Task: estimate the DFT-PBEsol result for NiPt₂Rh₃ (C2/m).
Answer: DOS near E_F (about ±0.2 eV) 1.691 states/eV per atom, spin polarization near E_F -3.45 %, polycrystalline shear modulus in the Voigt-Reuss-Hill approximation 127.3 GPa, Hill-averaged Young's modulus 330.9 GPa, maximum site-projected spin moment 0.511 Bohr magnetons and polycrystalline Poisson's ratio ν (Hill average) 0.300

Task: estimate the r²SCAN+SOC result for CoPtO₂ (R3̄m) (-2% uniaxial deformation along [11̄00]).
Answer: DOS near E_F (about ±0.2 eV) 0.118 states/eV per atom

Q: What does DFT-r2SCAN give for Co₂RuTa (P4/mmm) (+1.2% uniaxial deformation along [100])?
A: The DOS near E_F (about ±0.2 eV) is 0.902 states/eV per atom, the mean magnitude of the group velocity on the Fermi surface is 3.425 10⁵ m/s, the total energy per atom referenced to zero strain is 1.192 meV/atom and the tension-positive uniaxial stress is 2.584 GPa.

Q: What does WC give for a 2D form of MoTaS₂Se₂?
A: The DOS near E_F (about ±0.2 eV) is 0.527 states/eV per atom.

Task: estimate the DFT-HSE06 result for SnV₃Ge₅ (C2).
Answer: DOS near E_F (about ±0.2 eV) 0.406 states/eV per atom

Task: estimate the DFT-r2SCAN result for SnInPd₃Ni₃ (Pm) (+1% (010) biaxial strain).
Answer: DOS near E_F (about ±0.2 eV) 0.717 states/eV per atom, total energy per atom referenced to zero strain 2.236 meV/atom and mean in-plane stress σ_∥ (positive = tensile) 2.549 GPa

Q: What does DFT-r2SCAN give for Ta2Co (I4/mcm) (-3% uniaxial strain along [110]) (remark: doubtful: the average over energy may be far from the value at the Fermi level itself, and can even change the other way)?
A: The DOS near E_F (about ±0.2 eV) is 0.810 states/eV per atom.

Q: What does DFT-PBEsol give for InGa3BAs5 (R3m) (at 2 GPa)?
A: The DOS near E_F (about ±0.2 eV) is 0.035 states/eV per atom.

Task: estimate the DFT-HSE06 result for Al₃CuPtNi (Pmm2) (at p = 2.5 GPa).
Answer: DOS near E_F (about ±0.2 eV) 0.271 states/eV per atom

Task: estimate the HSE12s result for Al₃CuPt₄ (Pmmm) (at p = 1.5 GPa).
Answer: DOS near E_F (about ±0.2 eV) 0.195 states/eV per atom

Q: What does mBEEF give for Sr2AuSn (Amm2) (on the lattice of Sr2AuAl)?
A: The DOS near E_F (about ±0.2 eV) is 0.707 states/eV per atom and the mean magnitude of the group velocity on the Fermi surface is 3.780 10⁵ m/s.

Q: What does rMS-RPBEl give for YMg₃Te₄ (Cmmm)?
A: The DOS near E_F (about ±0.2 eV) is 0.360 states/eV per atom.

Task: estimate the r²SCAN-L result for delta-Ni₂Al₃.
Answer: DOS near E_F (about ±0.2 eV) 0.252 states/eV per atom

Q: What does DFT-HSE06 give for SnMoS4 (P2/m) (remark: doubtful: a missing or small moment may come from starting with too little spin, or none)?
A: The DOS near E_F (about ±0.2 eV) is 0.294 states/eV per atom.

Task: estimate the DFT-r2SCAN result for WSi₄C₅ (R3m).
Answer: DOS near E_F (about ±0.2 eV) 0.191 states/eV per atom

Task: estimate the DFT-PBEsol result for ordered ScSe₀.₂S₀.₈ (Immm).
Answer: DOS near E_F (about ±0.2 eV) 0.530 states/eV per atom, polycrystalline shear modulus in the Voigt-Reuss-Hill approximation 55.53 GPa, Hill-averaged Young's modulus 141.8 GPa, polycrystalline Poisson's ratio ν (Hill average) 0.277, polycrystalline longitudinal elastic wave velocity v_l 6.635 km s⁻¹ and speed of sound (shear waves, polycrystal) 3.687 km s⁻¹

Q: What does DFT-r2SCAN give for Al₅Ni₃IrRu (P4mm) (+3% (001) biaxial strain)?
A: The DOS near E_F (about ±0.2 eV) is 0.304 states/eV per atom and the mean in-plane stress σ_∥ (positive = tensile) is 7.384 GPa.

Q: What does r²SCAN+rVV10 give for Sn2HgS3 (I4/mmm)?
A: The DOS near E_F (about ±0.2 eV) is 0.267 states/eV per atom, the polycrystalline shear modulus in the Voigt-Reuss-Hill approximation is 18.04 GPa, the Hill-averaged Young's modulus is 49.55 GPa, the C11 is 106.3 GPa, the C12 is 63.00 GPa and the C13 is 38.59 GPa.

Task: estimate the DFT-PBEsol result for Ti5Co4Pt (P4/mmm).
Answer: DOS near E_F (about ±0.2 eV) 1.109 states/eV per atom, spin polarization near E_F 15.11 % and maximum site-projected spin moment 0.599 Bohr magnetons

Task: estimate the LAK result for Ga4NPAs2 (P3m1) (at 2 GPa).
Answer: DOS near E_F (about ±0.2 eV) 0.048 states/eV per atom

Task: estimate the DFT (LDA) result for ordered In₀.₇₅Al₀.₂₅Sb (R3̄m).
Answer: DOS near E_F (about ±0.2 eV) 0.615 states/eV per atom

Task: estimate the DFT (LDA) result for Ga₆PdBa (P4/mmm) (remark: doubtful).
Answer: DOS near E_F (about ±0.2 eV) 0.354 states/eV per atom

Task: estimate the DFT-HSE06 result for A15 SnTa₃ (at p = 4 GPa).
Answer: DOS near E_F (about ±0.2 eV) 0.720 states/eV per atom

Task: estimate the MVS result for Al₄RuRh₂ (R3m) (+1% (0001) biaxial strain) (remark: doubtful: the average over energy may be far from the value at the Fermi level itself, and can even change the other way).
Answer: DOS near E_F (about ±0.2 eV) 0.618 states/eV per atom